ωB97X-D3(BJ) run on gaseous TaO(NH2)2⁻, singlet, anion of: diamidooxotantalum finished: stockholder (Hirshfeld) charge on Ta = 0.06 e, stockholder (Hirshfeld) charge on O = -0.51 e, q_Hirshfeld per amido ligand = -0.27 e
LAK on r2SCAN geometries run on amorphous InGaZnO₄ (a-InGaZnO₄), O atom (bonded to 1 Ga and 3 Zn; 3.41 Å from the defect) at interstitial H (charge -1; as a hydroxyl; nearest metals Zn at 2.3 Å, Ga at 2.4 Å, Zn at 2.6 Å, Ga at 2.7 Å and Zn at 2.7 Å) (remark: such values missed their lab check; a learned potential made the glass; the structure isn't a minimum in HSE06; it may ionize in a larger cell; metals trap two of the electrons, and in HSE06 such forms are almost never as stable as charge +1; includes a lasting rearrangement of the glass) finished: ¹⁷O quadrupole coupling C_Q (eQV_zz/h) = 2.67 MHz